Calculated properties

compound; case; functional; remark; result
clean (0001) facet of Ru; "reaction Ru(dmbd)(CO)3 → C9H9O3Ru* + H* (by C-H scission; Ru(dmbd)(CO)3 = tricarbonyl(2,3-dimethylbutadiene)ruthenium) at a full inhibitor layer of trimethoxy(propyl)silane (bound by Si(nPr)(OMe)3 → SiC6H15O3* + ½ H2; 1.9 per nm²), supercell area of 1.57 nm²"; optB88-vdW//r²SCAN+rVV10; "not checked against measurements; an unconfirmed saddle; the inhibitors move aside, over an unknown barrier"; "transition-state energy referenced to the reactants at infinite separation 0.91 eV; activation barrier from the adsorbed state 1.58 eV; change in transition-state energy on inhibition, inhibited minus uninhibited, most favourable site on each surface 3.78 eV"
amorphous SiO2 with 4.1 OH per nm²; "reaction [C4H12NSi]* + Ru(chd)(CO)3 → [C4H12NSi]Ru(chd)(CO)2* + CO (Ru(chd)(CO)3 = tricarbonyl(1,3-cyclohexadiene)ruthenium) at a full inhibitor layer of bis(dimethylamino)dimethylsilane (bound by SiMe2(NMe2)2 + H* → SiC4H12N* + C2H7N; 2.1 per nm²), 1.45 nm² cell"; r²SCAN+rVV10; "not checked against measurements; an unconfirmed saddle; one patch of a glass that a learned potential made; the slab has a lower form"; "transition-state energy referenced to the reactants at infinite separation 1.22 eV; activation barrier from the adsorbed state 1.96 eV"
amorphous SiCN:H dielectric whose H atomic fraction is 21% (represented by Si46N32C26H28); reaction Si-N + HF → Si-F + H-N of one molecule with one Si-N bond, one typical site, r(Si–N) = 1.79 Å, CN of attacked Si = 3 N + 1 C, CN of leaving N = 3 Si, θ(Si–N–Si) = 116°, 120° from the reacting bond; rev-vdW-DF2 on r²SCAN+rVV10 geometries; "barely checked against measurements; the glass is a bond-switching model; this glass's gap and easiest reactions may be those of defects; probably about 0.2 eV too low, to judge by coupled cluster on molecules; the attacked bond doesn't fully break; a higher saddle may lie on the way"; "barrier height ΔE‡ relative to the infinitely separated molecule and glass 0.82 eV; E_act with respect to the molecule's most favorable state next to the bond 1.50 eV"
clean (110) facet of Mo; "reaction MoO2(acac)2 → C10H13MoO6* + H* (by C-H scission; MoO2(acac)2 = bis(acetylacetonato)dioxomolybdenum), supercell area of 1.54 nm²"; optB88-vdW//r²SCAN+rVV10; "r2SCAN+rVV10 missed its lab check on barriers; other bonds change too"; "transition-state energy referenced to the reactants at infinite separation -5.74 eV; largest barrier from a minimum on the path itself 0.22 eV"
amorphous Al2O3 with 7.2 OH per nm²; reaction O-H* + WCl5 → O-WCl4* + HCl, 1.11 nm² cell; HSE06-D3(BJ)//r²SCAN+rVV10; "r2SCAN+rVV10 missed its lab check on barriers; a lower path may exist; one patch of a glass that a learned potential made; the slab has a lower form"; transition-state energy referenced to the reactants at infinite separation -1.54 eV
bare W(110); "reaction HfI4 → HfI3* + I* at a full inhibitor layer of acetylacetone (enol) (bound by Hacac → C5H7O2* + ½ H2; 2.7 per nm²), 1.48 nm² cell"; r²SCAN+rVV10; "not checked against measurements; from a constrained structure, not a true saddle"; "transition-state energy referenced to the reactants at infinite separation 0.94 eV; activation barrier from the adsorbed state 1.51 eV; change in transition-state energy on inhibition, inhibited minus uninhibited, most favourable site on each surface 6.14 eV"
a-HfO2 with an OH site density of 6.7 sites/nm²; "reaction O-H* + Ru(EtCp)2 → O-Ru(EtCp)* + EtCpH (Ru(EtCp)2 = bis(ethylcyclopentadienyl)ruthenium) at a full inhibitor layer of trimethoxy(propyl)silane (bound by Si(nPr)(OMe)3 + H* → SiC5H13O2* + CH4O; 2.5 per nm²), supercell area of 1.19 nm²"; ωB97M-V//r²SCAN+rVV10; "not checked against measurements; from a constrained structure, not a true saddle; one patch of a glass that a learned potential made"; "transition-state energy referenced to the reactants at infinite separation 3.90 eV; activation barrier from the adsorbed state 4.78 eV; change in transition-state energy on inhibition, inhibited minus uninhibited, most favourable site on each surface 2.99 eV"
clean 2×1 surface of pseudomorphic Si0.75Ge0.25(001) with the Si in-plane lattice parameter (in-plane strain −1.0%); reaction PH3(g) → PH2* + H* (dissociative adsorption) at the two atoms of one dimer (bare Ge and bare Ge), surface supercell of 2.36 nm²; HSE06-D3(BJ)//r²SCAN+rVV10; "r2SCAN+rVV10 missed its lab check on barriers; one random arrangement of the alloy"; "apparent barrier referenced to separated reactants -0.17 eV; reverse activation energy 1.50 eV"
bare TiN(100) surface; "reaction RuCp2 → C10H9Ru* + H* (by C-H scission, with the H going to the surface's N; RuCp2 = bis(cyclopentadienyl)ruthenium) at a full inhibitor layer of aniline (bound by aniline → C6H6N* + ½ H2; 4.5 per nm²), less one molecule per cell,, supercell area of 1.78 nm²"; r²SCAN+rVV10; not checked against measurements; "transition-state energy referenced to the reactants at infinite separation 1.13 eV; activation barrier from the adsorbed state 2.49 eV; change in transition-state energy on inhibition, inhibited minus uninhibited, most favourable site on each surface 0.90 eV; ΔE, separated reactants → adsorbed products 0.96 eV"
a-Ta2O5 with an OH site density of 4.7 sites/nm²; "reaction O-[C3H9Si]* + HfCl4 → O-HfCl3* + [C3H9Si]Cl at a full inhibitor layer of (dimethylamino)trimethylsilane (bound by SiMe3(NMe2) + H* → SiC3H9* + C2H7N; 3.9 per nm²), supercell area of 1.27 nm²"; optB88-vdW//r²SCAN+rVV10; "not checked against measurements; a higher saddle may lie on the way; one patch of a glass that a learned potential made; the slab has a lower form"; "transition-state energy referenced to the reactants at infinite separation 1.91 eV; activation barrier from the adsorbed state 2.51 eV"
clean (111) facet of Cu; "reaction [C2H4S]H* + RuO4 → [C2H4S]ORuO2(OH)* at a full inhibitor layer of ethanethiol (bound by EtSH → C2H5S* + ½ H2; 6.1 per nm²), supercell area of 1.48 nm²"; r²SCAN+rVV10; not checked against measurements; transition-state energy referenced to the reactants at infinite separation 0.02 eV
amorphous-phase TiO2; reaction Ti-O + NH3 → Ti-NH2 + H-O of one molecule with one Ti-O bond, 3 typical bonds, averaged; r²SCAN+rVV10; "barely checked against measurements; a learned potential made the glass; probably about 0.2 eV too low, to judge by coupled cluster on molecules; the search is unsure in glasses with a metal; at some sites the attacked bond doesn't fully break"; barrier height ΔE‡ relative to the infinitely separated molecule and glass 2.19 eV
amorphous Si3N4 with 4.3×10¹⁴ cm⁻² NH2 and 4.3×10¹⁴ cm⁻² NH; "reaction N-[C6H12BO2]* + MoO2Cl2 → N-MoOCl2(O[C6H12BO2])* at a full inhibitor layer of pinacolborane (bound by HBpin + H* → BC6H12O2* + H2; 1.7 per nm²), supercell area of 1.16 nm²"; r²SCAN+rVV10; "not checked against measurements; its edge-sharing tetrahedra may be unusually reactive; one patch of a glass that a learned potential made; the slab has a lower form"; "transition-state energy referenced to the reactants at infinite separation 0.59 eV; activation barrier from the adsorbed state 1.49 eV; ΔE, separated reactants → adsorbed products -0.62 eV"
clean (0001) facet of Co; "reaction Hf(NMe2)4 → C8H23HfN4* + H* (by C-H scission; Hf(NMe2)4 = tetrakis(dimethylamido)hafnium) at a full inhibitor layer of butanethiol (bound by BuSH → C4H9S* + ½ H2; 6.1 per nm²), less one molecule per cell,, supercell area of 1.47 nm²"; optB88-vdW//r²SCAN+rVV10; "not checked against measurements; a surface atom is drawn up, over an unknown barrier; from a constrained structure, not a true saddle"; "transition-state energy referenced to the reactants at infinite separation 2.62 eV; activation barrier from the adsorbed state 3.43 eV"
Si32C16O48H32 model of organosilicate glass (SiCOH) in which one bridge in four is CH2; reaction Si-O + H2 → Si-H + H-O of one molecule with one Si-O bond, for one representative 1.63 Å Si–O bond, attacked Si coordinated by 4 O, leaving O by 2 Si, Si–O–Si angle 144°; PBE0-D3(BJ) on r²SCAN+rVV10 geometries; "barely checked against measurements; the glass is a bond-switching model; probably about 0.2 eV too low, to judge by coupled cluster on molecules"; "barrier height ΔE‡ relative to the infinitely separated molecule and glass 2.81 eV; E_act with respect to the molecule's most favorable state next to the bond 2.93 eV"
amorphous HfF4 model; ligand transfer F* + BCl3 → Cl* + BFCl2, which hands Cl to a top Hf atom (originally bonded to 6 F), cell area 1.39 nm²; ωB97M-V//r²SCAN+rVV10; "r2SCAN+rVV10 missed its lab check on barriers; a lower path may exist; much of the barrier may be the way back from a partly reacted state; one site of one small amorphous model"; "energy of the TS referenced to the separated reactants -0.38 eV; Ea,rev (from the adsorbed products) 0.37 eV; overall activation barrier including product desorption (maximum energy increase from any state to a subsequent one) 0.32 eV"
W native oxide, modeled as a-WO3 with 4.1 OH/nm²; "reaction [C2H3O2]* + HfCl4 → Cl* + [C2H3O2]HfCl3 at a full inhibitor layer of acetic acid (bound by AcOH + OH* → C2H3O2* + H2O; 3.4 per nm²), supercell area of 1.46 nm²"; optB88-vdW//r²SCAN+rVV10; "not checked against measurements; an unconfirmed saddle; one patch of a glass that a learned potential made"; "transition-state energy referenced to the reactants at infinite separation 0.59 eV; activation barrier from the adsorbed state 2.01 eV"
organosilica glass (SiCOH) with Si:CH3 = 3:1 (model composition Si30C10O55H30); reaction Si-O + HCl → Si-Cl + H-O of one molecule with one Si-O bond, for one representative 1.62 Å Si–O bond, attacked Si coordinated by 4 O, leaving O by 2 Si, Si–O–Si angle 132°; PBE0-D3(BJ) on r²SCAN+rVV10 geometries; "barely checked against measurements; the glass is a bond-switching model; probably about 0.2 eV too low, to judge by coupled cluster on molecules; the highest of 2 saddles"; "barrier height ΔE‡ relative to the infinitely separated molecule and glass 1.46 eV; E_act with respect to the molecule's most favorable state next to the bond 1.81 eV"
BPSG with an atomic ratio B:P:Si = 3:2:14 (modeled as Si28B6P4O75); reaction Si-O + H2O → Si-OH + H-O of one molecule with one Si-O bond, local geometry of one site selected for a low transition state: Si–O 1.62 Å, Si–O–Si 133°, 4 O nearest neighbours at the attacked Si, 2 Si at the leaving O; r²SCAN+rVV10; "barely checked against measurements; the glass is a bond-switching model; probably about 0.2 eV too low, to judge by coupled cluster on molecules"; "barrier height ΔE‡ relative to the infinitely separated molecule and glass 0.32 eV; E_act with respect to the molecule's most favorable state next to the bond 1.30 eV"
amorphous SiO2 with one OH group to six Si (modelled as Si36O75H6); reaction Si-O + HF → Si-F + H-O of one molecule with one Si-O bond, mean over 3 typical bonds; PBE0-D3(BJ) on r²SCAN+rVV10 geometries; "barely checked against measurements; the glass is a bond-switching model; probably about 0.2 eV too low, to judge by coupled cluster on molecules; at some sites the attacked bond doesn't fully break"; "barrier height ΔE‡ relative to the infinitely separated molecule and glass 1.07 eV; E_act with respect to the molecule's most favorable state next to the bond 1.15 eV"
a-Si:H with C_H = 10 at.% (simulation cell: H12Si108); reaction Si-Si + HF → Si-F + H-Si of one molecule with one Si-Si bond, 2 typical bonds, averaged; r²SCAN+rVV10; "barely checked against measurements; a learned potential made the glass; some cells of the glass have a lower form; probably about 0.2 eV too low, to judge by coupled cluster on molecules; many such bonds gave no path"; barrier height ΔE‡ relative to the infinitely separated molecule and glass 1.44 eV
amorphous MoO3 with an OH density of 4.1 nm⁻², as a model of native Mo oxide; "reaction O-[C6H11]* + MoCl5 → O-MoCl4* + [C6H11]Cl at a full inhibitor layer of 3-hexyne (bound by hexyne + H* → C6H11*; 2.7 per nm²), less one molecule per cell,, supercell area of 1.46 nm²"; r²SCAN+rVV10; "not checked against measurements; from a constrained structure, not a true saddle; one patch of a glass that a learned potential made"; "transition-state energy referenced to the reactants at infinite separation 1.19 eV; activation barrier from the adsorbed state 2.10 eV"